RhTe6 (space group R-3, no. 148)
functional: r2SCAN+rVV10
occupied Rh d-state mismatch relative to copper: 0.31 eV

YRhP (space group Pnma)
functional: r2SCAN
occupied Rh d-state mismatch relative to copper: 0.52 eV

CdI2-type RhTe2
functional: r2SCAN+rVV10
occupied Rh d-state mismatch relative to copper: 0.54 eV

Rh5B4 (space group P6_3/mmc, no. 194)
functional: r2SCAN
occupied Rh d-state mismatch relative to copper: 1.04 eV